Simulation summary

With B3LYP-D4/C-PCM, we obtain for the second intermediate in the aqueous cleavage of the Si-O bond of Si(OH)3-OB(OH)3⁻ (a cluster model of borosilicate glass) by HF2⁻ with NH4⁺ (3 further explicit waters, etchant at 1 mol/L, its parts already together, associative path; at this point: adduct) a Si-O distance (bond to the leaving group) of 2.047 Å, a Si-F distance (new bond) of 1.681 Å and an angle between the new bond and the bond to the leaving group of 177 degrees.